Computed values

1. CaPtSn (No. 157), gallium on the tin site (Ga_Sn), substituted fraction x = 1/9: hybrid DFT (HSE06) DOS within ~0.4 eV of E_F 0.356 states/eV per atom
2. MoNb₆Ru (No. 200), tantalum on the niobium site (Ta_Nb), substituted fraction x = 1/24: OFR2 DOS within ~0.4 eV of E_F 0.999 states/eV per atom